Simulation summary

Sr6SeTe5 (space group C2/m), (010) surface, 13.9 Å film / HSE12s (remark: doubtful: it includes the strain energy of another functional's geometry) / surface energy per unit area: 0.6 J m-2
MgBiO3(11-20) surface (space group R-3, rhombohedral), 8.4 Å thick layer / MACE-MPA-0 (machine-learned potential) / surface energy per unit area: 0.8 J m-2